TiAl (P4/mmm), CuAu-type (L1_0), uniaxial strain along the (110) plane normal, no lateral relaxation
functional: PBEsol
remark: not checked against measurements; in r2SCAN an instability sets in before the peak
uniaxial-strain ideal strength σ_ideal at the first Cauchy stress maximum: 20.3 GPa
nominal tensile strain at the stress maximum: 24 %